Computed values

[r2SCAN meta-GGA] RbInW2O8 (P-3m1), V substituting for W, 1 in 6: computed widest gap in the density of states around EF = 4.208 eV, computed E_gap (HOMO-LUMO) = 0.000 eV